With r2SCAN, we obtain for the N-Ta pair (Nᵢ–Ta_{Hf}) in baddeleyite-type hafnium oxide (lowest formation energy configuration for each q) (remark: the pair may not be bound; the supercell may bias an open shell's anisotropy; not checked against measurements) a sensitivity of the defect formation energy to biaxial tensile strain in the (001) plane, charge state +3, electron chemical potential at the VBM of -28 meV/% and a linear coefficient of E_f(ε) for uniaxial stress in the [100] direction, ε > 0 in tension, charge state +3, εF at the VBM of 70 meV/%.